Simulation summary

| Crystal | System | Method | Remark | Smallest bond length between Cl of the adsorbate and Si of the surface [Å] | Smallest bond length between Cl of the adsorbate and Ti of the surface [Å] |
|---|---|---|---|---|---|
| atomic Cl adsorbed on Si-terminated C54-TiSi2(111) precovered with 3.9 (Cp) per nm² | periodic surface cell of 1.82 square nanometres | rev-vdW-DF2 | the surface itself rearranges; the layer has a lower arrangement that the search missed | 2.39 | 2.46 |